{"formula": "AlZr2Mg2", "sg": "I4/mmm", "xc": "DFT (PBEsol)", "bulk modulus [GPa]": 70}
{"formula": "InCa2KBr6", "sg": "R3", "xc": "MACE-MPA-0 (machine-learned potential)", "bulk modulus [GPa]": 18}